DFT results

Q: What does r2SCAN meta-GGA give for CoGeTi (P-62m, hexagonal) (at 5 GPa)?
A: The volume strain ε_V is -2.639 %.

Q: What does DFT (PBEsol) give for AsTa (Cmcm, orthorhombic)?
A: The θ_D from elastic constants is 360.4 K.

Q: What does HSE06 hybrid DFT give for Ba4SnGe3O12 (P1) (-2% biaxial strain in the (001) plane)?
A: The calculated min. direct gap is 4.714 eV and the average in-plane stress (tensile positive) is -2.190 GPa.

Q: What does r2SCAN meta-GGA give for RhRu5 (C2/m, monoclinic) (+2.4% biaxial strain in the (001) plane)?
A: The calculated bandgap is 0.00 eV.

Q: What does DFT (PBEsol) give for GeN2Na2 (C2/m, monoclinic) (remark: doubtful)?
A: The m_h* (harmonic average over directions) is 1.797 mₑ.

Q: What does r2SCAN meta-GGA give for CaRhF6 (R-3) (remark: doubtful)?
A: The c lattice constant is 14.71 Å.

Task: estimate the AM05 result for YScO3 (Pnma).
Answer: calculated min. direct gap 4.417 eV

Q: What does DFT-LDA give for Si2Te (Cmcm, orthorhombic)?
A: The mean density of states in a window of roughly ±0.2 eV centred on E_F is 0.207 states/eV per atom.

Q: What does PET-OMat-S (machine-learned potential) give for Bi2Ru (Pnnm, orthorhombic)?
A: The average volume per atom is 24.7 A^3/atom.

Task: estimate the DFT (PBEsol) result for GaMn3 (P63/mmc, hexagonal) (remark: not the ground state).
Answer: lattice parameter along the a axis 5.064 Å, c lattice constant 4.089 Å, mass density 8.578 g/cc, mean nearest-neighbour (NN) spacing 2.447 Å, minimum distance from Mn to its nearest neighbors 2.419 Å and longest Mn bond length in the first coordination shell 2.645 Å
Experiment gives GaMn3 (D0_19, P63/mmc) a = 5.31, c = 4.358 Å (sputtered film on Ru (0001)). Experiment gives GaMn3 (tetragonal, I4/mmm) a density of 7.184 g/cm³ (300 K, from X-ray cell).

Task: estimate the r2SCAN meta-GGA result for CoGeNiSi (Pm, monoclinic) (+1% biaxial strain in the (001) plane).
Answer: mean density of states in a window of roughly ±0.2 eV centred on E_F 0.310 states/eV per atom, strain energy per atom 2.330 meV atom⁻¹ and average in-plane stress (tensile positive) 3.071 GPa

Q: What does DFT-LDA give for GeIn2P4Sn (Fmm2, orthorhombic) (-1.5% biaxial strain in the (001) plane)?
A: The mean density of states in a window of roughly ±0.2 eV centred on E_F is 0.134 states/eV per atom.

Task: estimate the GFN1-xTB (tight binding) result for Al4AsInP4 (I-4, tetragonal) (remark: without LO-TO splitting).
Answer: highest optical phonon frequency at Γ 399 cm^-1

Q: What does HLE17 give for 2H-ScCuO2 (P63/mmc) (+0.75% uniaxial strain along [0001]) (remark: doubtful)?
A: The m_h* (harmonic average over directions) is 6.663 mₑ.

Task: estimate the r²SCAN+rVV10 result for TiMoSe2Te2 (P3m1) (+2.4% biaxial strain in the (0001) plane).
Answer: ε_⊥ (normal to the (0001) plane) -1.282 %

Q: What does LAK give for Ti2OF5 (Imm2) (remark: doubtful: it includes the strain energy of another functional's geometry)?
A: The ΔE_f is -3.72 eV/atom.